First-principles data

We ran PBE on InSbTe₃ (#2) and found that its unit-cell parameter a is 4.405 Å, its cell length b is 8.450 Å and its c is 9.275 Å.
Experimentally, InTlSe2 (I4/mcm) has a = 8.084, c = 6.844 Å (TlSe type, 298 K, X-ray powder diffraction) and a density of 7.18 g/cm³ (tetragonal, single crystal, 293 K). When InTlSe₂ (#140) is calculated with LDA, the unit-cell parameter a is 7.842 Å, the c is 6.711 Å, the theoretical density is 7.680 g/cc, the average nearest-neighbor distance is 2.780 Å and the minimum distance between any two atoms is 2.595 Å.
When ordered Sn₀.₅Ge₀.₂₅Si₀.₂₅ (#5) is calculated with PBE, the unit-cell parameter a is 6.141 Å, the cell length b is 6.136 Å, the c is 6.148 Å, the theoretical density is 4.847 g/cc, the average nearest-neighbor distance is 2.651 Å and the mean Si–neighbor distance (4 nearest neighbors) is 2.642 Å.
When a Sc atom occupying a Zr lattice site in MgCu2-type W₂Zr (25% Sc doping) is calculated with r2SCAN, the unit-cell parameter a is 7.628 Å, the average nearest-neighbor distance at the 16-coordinate dopant site is 3.197 Å and the volume change per atom is -0.295 %.
When MoWGeSi₃ (#99) is calculated with PBE, the unit-cell parameter a is 3.252 Å and the c is 7.983 Å.
When an Ag atom occupying an Au lattice site (13-fold site) in Cd₈Au₅ (#217) (1-in-10 replacement) is calculated with r2SCAN, the unit-cell parameter a is 10.01 Å, the average nearest-neighbor distance at the 13-coordinate dopant site is 3.055 Å and the volume change per atom is 0.090 %.
We ran PBEsol on a F atom occupying a Cl lattice site (site 2 of 3) in Li₆Cl₅Br (#10) (1-in-10 replacement) and found that its unit-cell parameter a is 6.240 Å, its cell length b is 3.588 Å, its c is 8.819 Å, its average nearest-neighbor distance at the 6-coordinate dopant site is 2.424 Å and its volume change per atom is -2.162 %.
When a P atom occupying a C lattice site in V₂CN (#123) (1-in-8 replacement) is calculated with PBE, the unit-cell parameter a is 2.961 Å, the c is 4.191 Å, the average nearest-neighbor distance at the 6-coordinate dopant site is 2.290 Å and the volume change per atom is 3.726 %.
When a Cl atom occupying a S lattice site (site 2 of 3) in MoWS₃Se (#156) (8.33% Cl doping) is calculated with PBE+D3(BJ), the unit-cell parameter a is 3.177 Å, the c is 12.29 Å, the average nearest-neighbor distance at the 3-coordinate dopant site is 2.522 Å and the volume change per atom is -0.105 %.
We ran PBE on a N atom occupying an O lattice site (next to 1 Ta) in Ta₂ScYO₈ (#3) (1-in-16 replacement) and found that its unit-cell parameter a is 4.979 Å, its cell length b is 5.818 Å, its c is 5.254 Å, its ⟨d_NN⟩ at the dopant site is 1.977 Å and its volume change per atom is 1.047 %.
We ran PBEsol on a (112̄0)-oriented film of GaInNAs (around 7 Å in thickness, indices relative to the ordered structure's axes) and found that its unit-cell parameter a is 6.261 Å, its cell length b is 6.926 Å, its average nearest-neighbor distance is 2.155 Å and its thickness excluding van der Waals radii is 6.854 Å.
We ran PBEsol on TiSrO₃ (#123) ((001) biaxial strain, ε_∥ = +1.5%) and found that its unit-cell parameter a is 3.954 Å and its c is 3.856 Å.